Calculations on SnTlCl3 in P-1 with DFT-HSE06 yield a theoretical maximum bandgap in the neighbourhood of the Fermi energy of 3.479 eV and a theoretical occupied-unoccupied gap of 3.479 eV. With MS-PBEl, we obtain for Y_Sc (site 2 of 2) in InScN2 in P3m1 (1 of 8 replaced) a theoretical maximum bandgap in the neighbourhood of the Fermi energy of 1.262 eV and a theoretical occupied-unoccupied gap of 1.262 eV.